[PET-OMAD-S (machine-learned potential)] In2S2Se (C2/c, No. 15): E_f = -0.53 eV/atom
[PET-OMat-S (machine-learned potential)] InPd2SbBi (C2/m, No. 12): E_f = -0.33 eV/atom
[rev-vdW-DF2] SbAs3P12 (R3m): E_f = 0.11 eV/atom
[DFT-PBEsol] Ga2AlAs2P (F222, No. 22): E_f = -0.04 eV/atom
[DFT-PBEsol] CoNiSi (Pnma): E_f = -0.57 eV/atom
[PET-OMAD-S (machine-learned potential)] CaCuZnAl (R3m): E_f = -0.24 eV/atom
[DFT-PBEsol] Ca2AuAsO6 (C2/m, No. 12): E_f = -1.78 eV/atom
[DFT (LDA)] ordered CdSn0.5Ge0.5PAs (C2, No. 5) (remark: doubtful: it includes the strain energy of another functional's geometry): E_f = -0.06 eV/atom
[PET-OMat-S (machine-learned potential)] Cd3ZnTe4 (I-42m): E_f = -0.46 eV/atom
[DFT-PBEsol] stannite Ag2CdGeSe4: E_f = -0.26 eV/atom
[WC] ordered AgAl0.5Ga0.5S0.5Te1.5 (P1, No. 1) (remark: doubtful: it includes the strain energy of another functional's geometry): E_f = -0.32 eV/atom
[WC] SrLaCuS3 (Cmcm, No. 63) (remark: doubtful: it includes the strain energy of another functional's geometry): E_f = -1.82 eV/atom
[DFT (LDA)] ScZrS3 (P-6c2) (remark: doubtful: it includes the strain energy of another functional's geometry): E_f = -1.93 eV/atom
[DFT-PBEsol] ordered Sc0.375In0.125Al0.5N (Pm, No. 6): E_f = -1.33 eV/atom
[DFT (LDA)] HfNbCN (P3m1, No. 156) (remark: doubtful: it includes the strain energy of another functional's geometry): E_f = -1.44 eV/atom
[PET-MAD-S 1.6 (machine-learned potential)] Ti5CN4 (I4/mmm): E_f = -1.82 eV/atom